DFT results

1. silicon (100)-(2×1) surface passivated with one OH and one H per dimer, OH groups in a line on one side of the dimer row, reaction O-H* + O-HfCl3* → (O)2HfCl2* + HCl (later ligand exchange; following O-H* + HfCl4 → O-HfCl3* + HCl; the grafted Hf is bonded to one O and one OH of the surface), 1.18 nm² simulation cell: ωB97M-V//r2SCAN+rVV10 (remark: r2SCAN+rVV10 missed its lab check on barriers) activation barrier 0.79 eV, reverse barrier (from the adsorbed products) 0.41 eV, overall barrier (largest rise from any state to a later one, desorption included) 0.84 eV
2. (101) surface of α-cristobalite SiO$_{2}$ with a single-silanol density of 4.9 nm⁻², etch step (*O)3SiH + HF(g) + H2O(g) → (*O)3SiF + H2(g) + H2O(g) (HF replacing H, with H2O as the proton's relay), lateral cell size: 1.63 nm²: HSE06-D3(BJ)//r2SCAN+rVV10 with a ωB97M-V cluster correction (remark: r2SCAN+rVV10 missed its lab check on barriers) activation barrier (from the adsorbed state) 1.42 eV, transition-state energy (relative to the separated reactants) 0.18 eV, reverse barrier (from the adsorbed products) 2.31 eV